Computed values

HSE06 hybrid DFT predicts that ZrMo2SnSe8 [No. 10] (remark: doubtful: it includes the strain energy of another functional's geometry) has a formation energy per atom of -0.56 eV atom⁻¹.
revTPSS predicts that La5CoSn [No. 123] has a formation energy per atom of -0.26 eV atom⁻¹.
revTPSS gives CuHg2InS4 [Cm] (remark: doubtful: it includes the strain energy of another functional's geometry) a formation energy per atom of -0.22 eV atom⁻¹.
DFT (PBEsol) predicts that TaSiC2 [No. 156] has a formation energy per atom of 0.07 eV atom⁻¹.
LAK predicts that TaW6 [No. 12] (remark: doubtful: it includes the strain energy of another functional's geometry) has a formation energy per atom of -0.03 eV atom⁻¹.
MACE-MPA-0 (machine-learned potential) gives ordered Ba0.75Sr0.25CuO2 [No. 8] a formation energy per atom of -1.78 eV atom⁻¹.
HSE06 hybrid DFT predicts that CaBiSeS [No. 160] (remark: doubtful: it includes the strain energy of another functional's geometry) has a formation energy per atom of -0.96 eV atom⁻¹.
mBEEF predicts that Ti2TaAl [P4/mmm] has a formation energy per atom of -0.22 eV atom⁻¹.
HSE06 hybrid DFT predicts that Cd3STe2 [Imm2] (remark: doubtful: it includes the strain energy of another functional's geometry) has a formation energy per atom of -0.61 eV atom⁻¹.
optB88-vdW predicts that Ge3Ga2Te6 [No. 166] (remark: doubtful: it includes the strain energy of another functional's geometry) has a formation energy per atom of -0.12 eV atom⁻¹.
HSE06 hybrid DFT gives Hg2AgSb [No. 38] (remark: doubtful: it includes the strain energy of another functional's geometry) a formation energy per atom of 0.09 eV atom⁻¹.
DFT (PBEsol) gives MgPt2 [No. 227] a formation energy per atom of -0.51 eV atom⁻¹.